DFT results

* low-density a-InGaZnO4 (ρ = 4.75 g/cm³), O atom (neighbours Ga at 1.96 Å (which has 5 O), In at 2.07 Å (5 O), In at 2.12 Å (4 O); H at 2.26 Å; 2.26 Å from the defect) at interstitial H (charge 0; as H on metal; nearest metals Zn at 1.8 Å, Zn at 1.8 Å, In at 2.7 Å, Ga at 2.9 Å and In at 3.1 Å): HSE06 on r2SCAN geometries (remark: a learned potential made the glass; the structure isn't a minimum in HSE06; this form is never the stable one in HSE06) isotropic ¹⁷O hyperfine coupling -30.5 MHz, principal ¹⁷O hyperfine value (smallest in size) -9.8 MHz, principal ¹⁷O hyperfine value (middle in size) -10.0 MHz, principal ¹⁷O hyperfine value (largest in size) -71.8 MHz